{"compound": "Ca12Al14O33 (dodecacalcium hepta-aluminate)", "space_group": "I-4", "system": "free carriers (electrons)", "method": "HSE06+SOC", "Seebeck coefficient at 600 K and a carrier concentration of 1e+18 cm⁻³ [uV/K]": -501, "Seebeck coefficient at 600 K and a carrier concentration of 1e+19 cm⁻³ [uV/K]": -305, "Seebeck coefficient at 600 K and a carrier concentration of 1e+20 cm⁻³ [uV/K]": -129}
{"compound": "Ba3Ga2O6", "space_group": "I4/mmm", "system": "holes", "method": "HSE06+SOC", "Seebeck coefficient at 600 K and a carrier concentration of 1e+18 cm⁻³ [uV/K]": 716, "Seebeck coefficient at 600 K and a carrier concentration of 1e+19 cm⁻³ [uV/K]": 518, "Seebeck coefficient at 600 K and a carrier concentration of 1e+20 cm⁻³ [uV/K]": 324, "Seebeck coefficient at 600 K and a carrier concentration of 1e+21 cm⁻³ [uV/K]": 156}